Computed values

According to transition-state theory with Eckart tunneling on PBE0-D3(BJ)//ωB97X-D3(BJ), the gas-phase reaction Ru(cyclo[CHCHCHCHN])(EtCp) + Si(OH)(NH2)3 → Ru(OSi(NH2)3)(EtCp) + cyclo[CHCHCHCHNH] (second reactant: a molecular model of a silanol on nitride; surface modeled: silicon nitride) (remark: not checked against measurements; another of the model's groups binds in the highest saddle, which may lie too low; part of the path wasn't followed, so the barrier may be higher) has a log10 rate constant (cm3 molecule-1 s-1, 100 °C, high-P limit) of -26.2, a log10 rate constant (cm3 molecule-1 s-1, 200 °C, high-P limit) of -24.1, a log10 rate constant (cm3 molecule-1 s-1, 300 °C, high-P limit) of -22.8 and a log10 rate constant (cm3 molecule-1 s-1, 400 °C, high-P limit) of -21.8. According to transition-state theory with Eckart tunneling on PBE0-D3(BJ)//ωB97X-D3(BJ), the oxidative addition reaction Pt(CH₃)₂(CO)₂ + NH₃ → PtH(CH₃)₂(NH₂)(CO)₂ in the gas phase (remark: the same calculation in ωB97M-V missed its lab check on rates; may be far slower at low pressure) has a log10 rate constant (cm3 molecule-1 s-1, 100 °C, high-P limit) of -50.8, a log10 rate constant (cm3 molecule-1 s-1, 200 °C, high-P limit) of -43.0, a log10 rate constant (cm3 molecule-1 s-1, 300 °C, high-P limit) of -37.8 and a log10 rate constant (cm3 molecule-1 s-1, 400 °C, high-P limit) of -34.1. At the transition-state theory with Eckart tunneling on PW6B95-D3(BJ)//ωB97X-D3(BJ) level, the homogeneous gas reaction in which SiHCl₃ and AlH(CH₃)₂ swap ligands to yield SiH₂Cl₂ and Al(CH₃)₂Cl (remark: not checked against measurements; overstated, as the saddle lies below the reactants) shows a log10 rate constant (cm3 molecule-1 s-1, 100 °C, high-P limit) of -14.0, a log10 rate constant (cm3 molecule-1 s-1, 200 °C, high-P limit) of -14.2, a log10 rate constant (cm3 molecule-1 s-1, 300 °C, high-P limit) of -14.3 and a log10 rate constant (cm3 molecule-1 s-1, 400 °C, high-P limit) of -14.3. At the transition-state theory with Eckart tunneling on PW6B95-D3(BJ)//ωB97X-D3(BJ) level, the gas-phase silylation reaction IrH(CO)₄ + Si₂H₆ → Ir(SiH₃)(CO)₄ + SiH₄ (remark: not checked against measurements) shows a log10 rate constant (cm3 molecule-1 s-1, 100 °C, high-P limit) of -45.3, a log10 rate constant (cm3 molecule-1 s-1, 200 °C, high-P limit) of -38.6, a log10 rate constant (cm3 molecule-1 s-1, 300 °C, high-P limit) of -34.2 and a log10 rate constant (cm3 molecule-1 s-1, 400 °C, high-P limit) of -31.1. At the transition-state theory with Eckart tunneling on PW6B95-D3(BJ)//ωB97X-D3(BJ) level, the homogeneous gas reaction in which MoOCl₃ and SiH(CH₃)₃ swap ligands to yield MoH(O)Cl₂ and SiCl(CH₃)₃ (remark: not checked against measurements) shows a log10 rate constant (cm3 molecule-1 s-1, 100 °C, high-P limit) of -18.7, a log10 rate constant (cm3 molecule-1 s-1, 200 °C, high-P limit) of -18.0, a log10 rate constant (cm3 molecule-1 s-1, 300 °C, high-P limit) of -17.6 and a log10 rate constant (cm3 molecule-1 s-1, 400 °C, high-P limit) of -17.3. At the transition-state theory with Eckart tunneling on PW6B95-D3(BJ)//ωB97X-D3(BJ) level, the gas-phase reaction Hf(N(CH3)2)3Cp + HOSiH2OSiH2OH → Hf(OSiH2OSiH2OH)(N(CH3)2)3 + CpH (second reactant: a molecular model of a pair of neighbouring silanols; surface modeled: silica) (remark: not checked against measurements; a proton relay through the neighboring OH wasn't searched, and can be far lower; another of the model's groups binds in the highest saddle, which may lie too low) shows a log10 rate constant (cm3 molecule-1 s-1, 100 °C, high-P limit) of -19.8, a log10 rate constant (cm3 molecule-1 s-1, 200 °C, high-P limit) of -19.3, a log10 rate constant (cm3 molecule-1 s-1, 300 °C, high-P limit) of -18.9 and a log10 rate constant (cm3 molecule-1 s-1, 400 °C, high-P limit) of -18.6. According to transition-state theory with Eckart tunneling on ωB97M-V//ωB97X-D3(BJ), the gas-phase protolysis WOCl4 + (CH3)3CNH2 → WO((CH3)3CNH)Cl3 + HCl (remark: this method missed its lab check on rates) has a log10 rate constant (cm3 molecule-1 s-1, 100 °C, high-P limit) of -19.0, a log10 rate constant (cm3 molecule-1 s-1, 200 °C, high-P limit) of -18.2, a log10 rate constant (cm3 molecule-1 s-1, 300 °C, high-P limit) of -17.7 and a log10 rate constant (cm3 molecule-1 s-1, 400 °C, high-P limit) of -17.3. At the transition-state theory with Eckart tunneling on ωB97M-V//ωB97X-D3(BJ) level, the gas-phase ligand exchange CuCl + SiH2I2 → CuI + SiH2ClI (remark: not checked against measurements; overstated, as the saddle lies below the reactants) shows a log10 rate constant (cm3 molecule-1 s-1, 100 °C, high-P limit) of -10.1, a log10 rate constant (cm3 molecule-1 s-1, 200 °C, high-P limit) of -10.7, a log10 rate constant (cm3 molecule-1 s-1, 300 °C, high-P limit) of -11.2 and a log10 rate constant (cm3 molecule-1 s-1, 400 °C, high-P limit) of -11.5. According to transition-state theory with Eckart tunneling on PW6B95-D3(BJ)//ωB97X-D3(BJ), the gas-phase reaction WF6 + Si(OSiH3)3 → WF5 + SiF(OSiH3)3 (second reactant: a molecular model of an E′ centre, which is a threefold Si with an unpaired electron; surface modeled: silica) (remark: not checked against measurements; overstated, as the saddle lies below the reactants; strong spin-orbit coupling is left out) has a log10 rate constant (cm3 molecule-1 s-1, 100 °C, high-P limit) of -11.0, a log10 rate constant (cm3 molecule-1 s-1, 200 °C, high-P limit) of -11.6, a log10 rate constant (cm3 molecule-1 s-1, 300 °C, high-P limit) of -12.0 and a log10 rate constant (cm3 molecule-1 s-1, 400 °C, high-P limit) of -12.2. At the transition-state theory with Eckart tunneling on PBE0-D3(BJ)//ωB97X-D3(BJ) level, the gas-phase silylation CoCp(CO)2 + SiH4 → Co(SiH3)(CO)2 + CpH (remark: not checked against measurements; needs a change of spin, so may be far slower) shows a base-10 logarithm of the bimolecular rate constant in cm³ molecule⁻¹ s⁻¹ for the triplet path at 100 °C in the high-pressure limit of -32.3, a base-10 logarithm of the bimolecular rate constant in cm³ molecule⁻¹ s⁻¹ for the triplet path at 200 °C in the high-pressure limit of -28.0, a base-10 logarithm of the bimolecular rate constant in cm³ molecule⁻¹ s⁻¹ for the triplet path at 300 °C in the high-pressure limit of -25.1 and a base-10 logarithm of the bimolecular rate constant in cm³ molecule⁻¹ s⁻¹ for the triplet path at 400 °C in the high-pressure limit of -23.1. At the transition-state theory with Eckart tunneling on PW6B95-D3(BJ)//ωB97X-D3(BJ) level, H + WF₆ → HF + WF₅ (abstraction, gas phase) (remark: not checked against measurements; strong spin-orbit coupling is left out) shows a log10 rate constant (cm3 molecule-1 s-1, 100 °C, high-P limit) of -15.9, a log10 rate constant (cm3 molecule-1 s-1, 200 °C, high-P limit) of -14.8, a log10 rate constant (cm3 molecule-1 s-1, 300 °C, high-P limit) of -14.0 and a log10 rate constant (cm3 molecule-1 s-1, 400 °C, high-P limit) of -13.4. At the transition-state theory with Eckart tunneling on PBE0-D3(BJ)//ωB97X-D3(BJ) (ωB97X-V for some structures) level, the oxidative addition reaction W(CO)₅ + Si₂H₆ → W(SiH₃)₂(CO)₅ in the gas phase (remark: the same calculation in ωB97M-V missed its lab check on rates; overstated, as the saddle lies below the reactants; may be far slower at low pressure) shows a log10 rate constant (cm3 molecule-1 s-1, 100 °C, high-P limit) of -11.0, a log10 rate constant (cm3 molecule-1 s-1, 200 °C, high-P limit) of -11.7, a log10 rate constant (cm3 molecule-1 s-1, 300 °C, high-P limit) of -12.1 and a log10 rate constant (cm3 molecule-1 s-1, 400 °C, high-P limit) of -12.3. According to transition-state theory with Eckart tunneling on ωB97M-V//ωB97X-D3(BJ), the gas-phase abstraction Cu(acac)2 + OH → Cu(CH3C(O)CHC(CH2)O)(acac) + H2O (acac: acetylacetonate) (remark: not checked against measurements) has a log10 rate constant (cm3 molecule-1 s-1, 100 °C, high-P limit) of -12.5, a log10 rate constant (cm3 molecule-1 s-1, 200 °C, high-P limit) of -12.5, a log10 rate constant (cm3 molecule-1 s-1, 300 °C, high-P limit) of -12.5 and a log10 rate constant (cm3 molecule-1 s-1, 400 °C, high-P limit) of -12.5. According to transition-state theory with Eckart tunneling on PW6B95-D3(BJ)//ωB97X-D3(BJ), the gas-phase ligand exchange TiCpCl3 + Al(CH3)3 → Ti(CH3)CpCl2 + Al(CH3)2Cl (remark: not checked against measurements; overstated, as the saddle lies below the reactants) has a log10 rate constant (cm3 molecule-1 s-1, 100 °C, high-P limit) of -16.5, a log10 rate constant (cm3 molecule-1 s-1, 200 °C, high-P limit) of -16.5, a log10 rate constant (cm3 molecule-1 s-1, 300 °C, high-P limit) of -16.5 and a log10 rate constant (cm3 molecule-1 s-1, 400 °C, high-P limit) of -16.5. According to transition-state theory with Eckart tunneling on PBE0-D3(BJ)//ωB97X-D3(BJ), the gas-phase oxidative addition CoCp(CO) + CH4 → CoH(CH3)Cp(CO) (remark: the same calculation in ωB97M-V missed its lab check on rates; needs a change of spin, so may be far slower; may be far slower at low pressure) has a singlet-channel log₁₀[k∞(100 °C)/(cm³ molecule⁻¹ s⁻¹)] of -26.5, a singlet-channel log₁₀[k∞(200 °C)/(cm³ molecule⁻¹ s⁻¹)] of -23.8, a singlet-channel log₁₀[k∞(300 °C)/(cm³ molecule⁻¹ s⁻¹)] of -22.0 and a singlet-channel log₁₀[k∞(400 °C)/(cm³ molecule⁻¹ s⁻¹)] of -20.7. According to transition-state theory with Eckart tunneling on PBE0-D3(BJ)//ωB97X-D3(BJ), the homogeneous gas reaction in which MoO₂F₂ and AlH(CH₃)₂ swap ligands to yield MoH(O)₂F and Al(CH₃)₂F (remark: not checked against measurements; in ωB97M-V at 300 °C it's limited by collisions, so only an upper bound; overstated, as the saddle lies below the reactants) has a log10 rate constant (cm3 molecule-1 s-1, 100 °C, high-P limit) of -9.5, a log10 rate constant (cm3 molecule-1 s-1, 200 °C, high-P limit) of -9.4, a log10 rate constant (cm3 molecule-1 s-1, 300 °C, high-P limit) of -9.4 and a log10 rate constant (cm3 molecule-1 s-1, 400 °C, high-P limit) of -9.3. According to transition-state theory with Eckart tunneling on r2SCAN-D4//ωB97X-D3(BJ), the gas-phase protolysis IrCp(CO)2 + CH3OH → Ir(CH3O)(CO)2 + CpH (remark: the same calculation in ωB97M-V missed its lab check on rates) has a log10 rate constant (cm3 molecule-1 s-1, 100 °C, high-P limit) of -27.2, a log10 rate constant (cm3 molecule-1 s-1, 200 °C, high-P limit) of -23.2, a log10 rate constant (cm3 molecule-1 s-1, 300 °C, high-P limit) of -20.9 and a log10 rate constant (cm3 molecule-1 s-1, 400 °C, high-P limit) of -19.7. At the transition-state theory with Eckart tunneling on PBE0-D3(BJ)//ωB97X-D3(BJ) level, the gas-phase protolysis BBr3 + HCOOH → BBr2OCHO + HBr (remark: the same calculation in ωB97M-V missed its lab check on rates; overstated, as the saddle lies below the reactants) shows a log10 rate constant (cm3 molecule-1 s-1, 100 °C, high-P limit) of -12.4, a log10 rate constant (cm3 molecule-1 s-1, 200 °C, high-P limit) of -12.8, a log10 rate constant (cm3 molecule-1 s-1, 300 °C, high-P limit) of -13.1 and a log10 rate constant (cm3 molecule-1 s-1, 400 °C, high-P limit) of -13.2. At the transition-state theory with Eckart tunneling on r2SCAN-D4//ωB97X-D3(BJ) level, the homogeneous gas reaction in which HfF₄ and SiH₂Cl₂ swap ligands to yield HfHF₃ and SiHCl₂F (remark: not checked against measurements) shows a log10 rate constant (cm3 molecule-1 s-1, 100 °C, high-P limit) of -23.9, a log10 rate constant (cm3 molecule-1 s-1, 200 °C, high-P limit) of -22.0, a log10 rate constant (cm3 molecule-1 s-1, 300 °C, high-P limit) of -20.7 and a log10 rate constant (cm3 molecule-1 s-1, 400 °C, high-P limit) of -19.8. At the transition-state theory with Eckart tunneling on r2SCAN-D4//ωB97X-D3(BJ) level, the gas-phase oxygen atom transfer (OAT) reaction of RhCl(CO)₂ with N₂O forming RhOCl(CO)₂ and N₂ (remark: the same calculation in ωB97M-V missed its lab check on rates; needs a change of spin, so may be far slower) shows a singlet-channel log₁₀[k∞(100 °C)/(cm³ molecule⁻¹ s⁻¹)] of -26.7, a singlet-channel log₁₀[k∞(200 °C)/(cm³ molecule⁻¹ s⁻¹)] of -23.8, a singlet-channel log₁₀[k∞(300 °C)/(cm³ molecule⁻¹ s⁻¹)] of -21.9 and a singlet-channel log₁₀[k∞(400 °C)/(cm³ molecule⁻¹ s⁻¹)] of -20.5. According to transition-state theory with Eckart tunneling on PBE0-D3(BJ)//ωB97X-D3(BJ), the gas-phase abstraction Ni(tmeda)Cl2 + CH3 → Ni(CH3N(CH3)CH2CHN(CH3)CH3)Cl2 + CH4 (tmeda: tetramethylethylenediamine) (remark: not checked against measurements; spin-contaminated) has a log10 rate constant (cm3 molecule-1 s-1, 100 °C, high-P limit) of -16.5, a log10 rate constant (cm3 molecule-1 s-1, 200 °C, high-P limit) of -16.0, a log10 rate constant (cm3 molecule-1 s-1, 300 °C, high-P limit) of -15.6 and a log10 rate constant (cm3 molecule-1 s-1, 400 °C, high-P limit) of -15.2. At the transition-state theory with Eckart tunneling on ωB97M-V//ωB97X-D3(BJ) level, the gas-phase reaction WF6 + SiF(OH)(OSiH3)2 → W(OSiF(OSiH3)2)F5 + HF (second reactant: a molecular model of a silanol beside a fluoride; surface modeled: silica) (remark: not checked against measurements) shows a log10 rate constant (cm3 molecule-1 s-1, 100 °C, high-P limit) of -24.4, a log10 rate constant (cm3 molecule-1 s-1, 200 °C, high-P limit) of -22.7, a log10 rate constant (cm3 molecule-1 s-1, 300 °C, high-P limit) of -21.6 and a log10 rate constant (cm3 molecule-1 s-1, 400 °C, high-P limit) of -20.8. At the transition-state theory with Eckart tunneling on PW6B95-D3(BJ)//ωB97X-D3(BJ) level, the gas-phase oxygen transfer Ru(dmbd)(CO)2 + N2O → RuO(dmbd)(CO)2 + N2 (dmbd: 2,3-dimethylbutadiene) (remark: the same calculation in ωB97M-V missed its lab check on rates; spin-contaminated; part of the path wasn't followed, so the barrier may be higher) shows a log10 rate constant (cm3 molecule-1 s-1, 100 °C, high-P limit) of -27.3, a log10 rate constant (cm3 molecule-1 s-1, 200 °C, high-P limit) of -24.5, a log10 rate constant (cm3 molecule-1 s-1, 300 °C, high-P limit) of -22.6 and a log10 rate constant (cm3 molecule-1 s-1, 400 °C, high-P limit) of -21.2. According to transition-state theory with Eckart tunneling on PBE0-D3(BJ)//ωB97X-D3(BJ), the gas-phase reaction MoCp2 + SiH3OH → MoH(OSiH3)Cp2 (second reactant: a molecular model of a lone silanol, in its smallest model; surface modeled: silica) (remark: not checked against measurements; needs a change of spin, so may be far slower) has a singlet-channel log₁₀[k∞(100 °C)/(cm³ molecule⁻¹ s⁻¹)] of -20.2, a singlet-channel log₁₀[k∞(200 °C)/(cm³ molecule⁻¹ s⁻¹)] of -19.3, a singlet-channel log₁₀[k∞(300 °C)/(cm³ molecule⁻¹ s⁻¹)] of -18.6 and a singlet-channel log₁₀[k∞(400 °C)/(cm³ molecule⁻¹ s⁻¹)] of -18.1.